Computed values

Zr4GaC2 (space group Cmcm, #63); hybrid DFT (HSE06); density of states within about 0.4 eV of the Fermi level: 0.377 states/eV per atom
A15 Mo3Ir; DFT (LDA); density of states within about 0.4 eV of the Fermi level: 1.120 states/eV per atom
D022 niobium trialuminide; DFT (LDA); density of states within about 0.4 eV of the Fermi level: 0.172 states/eV per atom
ordered Zr0.25Ti0.75Zn2 (space group P3m1, #156), neutral vacant zinc site (Vac(Zn)) (site 1 of 4), simulation box of 36 atoms; HSEsol; density of states within about 0.4 eV of the Fermi level: 0.366 states/eV per atom; spin polarisation near the Fermi level: -5.78 %; net spin moment of the cell: 17.84 μB; largest spin moment on one atom: 1.486 μB
Ag3Al5 (space group P4mm, #99), aluminum-site lead (Pb(Al)) (site 5 of 5), substitution level 1/20; SOGGA; density of states within about 0.4 eV of the Fermi level: 0.332 states/eV per atom
Ca2Ir3Si (space group R-3m, #166); DFT (r2SCAN); density of states within about 0.4 eV of the Fermi level: 0.586 states/eV per atom
Zr2AgIn (space group I4/mmm, #139), indium-site gallium (Ga(In)), substitution level 1/8; r2SCAN+rVV10; density of states within about 0.4 eV of the Fermi level: 0.893 states/eV per atom
LaN2 (space group I4/mmm, #139), neutral vacant lanthanum site (Vac(La)), simulation box of 24 atoms; DFT (LDA); density of states within about 0.4 eV of the Fermi level: 0.615 states/eV per atom
Sc2Pd5Al (space group Pbam, #55); HSE12; density of states within about 0.4 eV of the Fermi level: 0.379 states/eV per atom
W2VSnS8 (space group Imm2), neutral V-on-W antisite, 24-atom cell; r2SCAN+rVV10; density of states within about 0.4 eV of the Fermi level: 0.318 states/eV per atom; spin polarisation near the Fermi level: 23.70 %; net spin moment of the cell: 2.455 μB; largest spin moment on one atom: 1.221 μB
TiVMo2N4 (space group P3m1, #156), vanadium-site tin (Sn(V)), substitution level 1/4; r2SCAN+rVV10 (remark: doubtful: the cells may differ in a second way, such as a distortion that only some of them made, so their differences needn't come from the stated change); density of states within about 0.4 eV of the Fermi level: 0.412 states/eV per atom
ordered TaNiGe0.5Si0.5 (space group Pmc21, #26); DFT (PBEsol); density of states within about 0.4 eV of the Fermi level: 0.556 states/eV per atom; shear modulus (Hill average): 93.17 GPa; Young's modulus (Hill average): 246.1 GPa; Poisson's ratio (Hill average): 0.321; longitudinal speed of sound in a polycrystal: 5.444 km/s; transverse speed of sound in a polycrystal: 2.798 km/s
RhPt3Zn4 (space group P4/mmm, #123); DFT (PBEsol); density of states within about 0.4 eV of the Fermi level: 0.255 states/eV per atom; shear modulus (Hill average): 57.72 GPa; Young's modulus (Hill average): 158.3 GPa; elastic constant C11: 321.3 GPa; elastic constant C12: 107.8 GPa; elastic constant C13: 186.2 GPa
SnW2MoS8 (space group Pmm2), I substituting for S (next to 1 Mo and 2 W), 1 in 16; vdW-DF-cx; density of states within about 0.4 eV of the Fermi level: 0.274 states/eV per atom
Ti2Rh5Si (space group Pbam, #55), neutral vacant titanium site (Vac(Ti)), simulation box of 32 atoms; OFR2; density of states within about 0.4 eV of the Fermi level: 0.556 states/eV per atom
Sc6SiAs2Se3 (space group C2/m, #12); DFT (PBEsol); density of states within about 0.4 eV of the Fermi level: 0.332 states/eV per atom
Ti2Sn (space group P63/mmc, #194), titanium-site magnesium (Mg(Ti)) (11-fold site), substitution level 1/24; HISS; density of states within about 0.4 eV of the Fermi level: 0.410 states/eV per atom
Sr3Mg2Au4Ga2 (space group P-3m1, #164); SCAN+rVV10; density of states within about 0.4 eV of the Fermi level: 0.489 states/eV per atom
BaPbTiNbO6 (space group I4/mmm, #139); DFT (PBEsol); density of states within about 0.4 eV of the Fermi level: 0.231 states/eV per atom; energy of mixing from Pb2TiNbO6 and Ba2TiNbO6 in the P4/mmm structure: -1.660 meV/atom
Y8Sb3Te4 (space group C2/m, #12), tellurium-site phosphorus (P(Te)) (site 3 of 3), substitution level 1/8; r2SCAN+SOC; density of states within about 0.4 eV of the Fermi level: 0.433 states/eV per atom
Ru5AuGa6 (space group Immm); hybrid DFT (HSE06); density of states within about 0.4 eV of the Fermi level: 0.249 states/eV per atom
Pd3NiSe6 (space group R3, #146); DFT (PBEsol); density of states within about 0.4 eV of the Fermi level: 0.524 states/eV per atom
Pd11In5 (space group P2/m, #10), neutral vacant palladium site (Vac(Pd)) (site 2 of 7), simulation box of 32 atoms; DFT (PBEsol); density of states within about 0.4 eV of the Fermi level: 0.424 states/eV per atom
TiRuGe (space group Pnma, #62); hybrid DFT (HSE06); density of states within about 0.4 eV of the Fermi level: 0.172 states/eV per atom